Calculated properties

Task: estimate the rVV10 result for ordered Al0.25Ga0.75SI [Cm, no. 8].
Answer: theoretical direct band gap 0.810 eV

Q: What does HSE06 give for Br4 Rb2 S1 [I4/mmm, no. 139] (+1.5% shear strain between [100] and [001])?
A: The theoretical direct band gap is 3.180 eV, the energy relative to the unstrained structure is 0.146 meV/atom and the tangential stress is 0.075 GPa.

Task: estimate the HSE06+D3 result for C4 O2 Se4 [P21/c, no. 14] (on the lattice of C4O2S4).
Answer: theoretical direct band gap 3.446 eV and hole effective mass (harmonic mean over directions) 2.728 m_0

Q: What does r²SCAN give for O8 Sr1 Zn7 [P3m1, no. 156]?
A: The theoretical direct band gap is 1.423 eV.

Q: What does AM05 give for ordered Na0.5Li0.5BC [P-6m2, no. 187] (+3% uniaxial strain along [0001])?
A: The theoretical direct band gap is 0.541 eV.

Q: What does HSE06 give for Ruddlesden-Popper Ba2SnO4 [I4/mmm] (-1% uniaxial strain along [110])?
A: The theoretical direct band gap is 4.801 eV, the median of the energy distribution of optical transitions is 10.59 eV, the energy relative to the unstrained structure is 0.921 meV/atom and the uniaxial stress (tension positive) is -1.621 GPa.

Q: What does LDA give for Cs3TaSe4 [I-42m]?
A: The theoretical direct band gap is 2.171 eV.

Task: estimate the HSE06+D3(BJ) result for C8H6BrN3O2 [P-1, no. 2] (+2.4% biaxial strain in the (001) plane, other dimensions held).
Answer: theoretical direct band gap 4.057 eV

Q: What does DD-PBE0 give for C4H4Cl2HgN2 [C2/c, no. 15]?
A: The theoretical direct band gap is 4.846 eV.

Task: estimate the r2SCAN0 result for CuAu-type CuInS2 (+1% uniaxial strain along [110]).
Answer: theoretical direct band gap 2.094 eV and median of the energy distribution of optical transitions 7.073 eV
In experiments on unstrained CuInS2 (chalcopyrite, I-42d), the band gap is 1.5 eV (298 K).

Q: What does DD-RSH-CAM give for Bi1 F6 Li1 Rb2 [Fm-3m, no. 225]?
A: The theoretical direct band gap is 9.536 eV.

Q: What does HSE06 give for Ag1 Al5 S7 Se1 [R3m, no. 160]?
A: The theoretical direct band gap is 2.415 eV.